Compound, Space group, System, Theory, Result
MgHfN2, I-42d, "(110) surface, 3.4 Å film", PET-OMat-S (machine-learned potential), specific surface energy 1.66 J/m^2
PdSeS, "Pca21, no. 29", "(010) surface plane, 17.1 Å film", optB88-vdW, work function Φ 5.25 eV